DFT results

r2SCAN meta-GGA run on B20 TcSi(221) finished: surface energy γ = 2.60 J/m2
r2SCAN meta-GGA run on yttrium aluminium monoclinic (Y₄Al₂O₉) finished: D_calc = 4.51 g/cc, energy above the convex hull of competing phases = 20 meV/atom, cohesive energy (E_coh) = 6.98 eV/atom [experiment: density = 4.497 g/cm³ (ceramic, 99.5% dense, spark plasma sintered at 1800 C, Archimedes)]
a search for surface states (r2SCAN) run on rhombohedral BiAlO₃ (remark: a learned potential puts a cut that couldn't be used 0.26 J/m² lower) finished: computed extent of unoccupied surface states into the band gap = 0.29 eV, computed energy by which filled surface states extend into the bandgap = 0.04 eV, computed energy range of the band gap covered by surface states = 0.34 eV
RPBE run on MoPt2-type WPt₂(015) finished: work function Φ = 5.13 eV
r2SCAN meta-GGA run on Ba12CaAu7 (space group R-3) finished: B0 = 16 GPa
r2SCAN meta-GGA run on MnP-type VAs (space group Pnma), no spin finished: cell volume per atom = 15.2 Å3/atom
r2SCAN meta-GGA run on SrMgNi₂ (space group Pmma) finished: shear modulus G = 27 GPa, tensile modulus = 68 GPa
HSE06 hybrid DFT run on Ca2Ga2O2Se3 (space group P-3m1) finished: computed direct band gap = 0.77 eV, computed Eg (with SOC) = 0.64 eV, D_calc = 4.08 g/cc, energy above the convex hull of competing phases = 58 meV/atom
r2SCAN meta-GGA run on Zn₃InAlO₆ (space group R3m) finished: D_calc = 5.72 g/cc, energy above the convex hull of competing phases = 34 meV/atom, cohesive energy (E_coh) = 4.53 eV/atom
r2SCAN+rVV10 run on ZnBe₂Te₃ (space group Cc) finished: D_calc = 5.34 g/cc, energy above the convex hull of competing phases = 9 meV/atom, cohesive energy (E_coh) = 3.30 eV/atom
r2SCAN+rVV10 run on MgB₂C₂ (space group Pnnm) finished: D_calc = 2.55 g/cc, energy above the convex hull of competing phases = -108 meV/atom, cohesive energy (E_coh) = 6.19 eV/atom
r2SCAN meta-GGA run on HoNi₂Si₃ (space group I4/mmm) finished: cell volume per atom = 14.8 Å3/atom